| compound | system | theory | remark | enthalpy relative to the separated reactants at 298 K [kJ mol⁻¹] |
|---|---|---|---|---|
| the product complex of the gas-phase ligand exchange Ga(CH3)3 + SiH2Cl2 → Ga(CH3)2Cl + SiH2ClCH3 | singlet | PW6B95-D3(BJ)//ωB97X-D3(BJ) | not checked against measurements | -95.5 |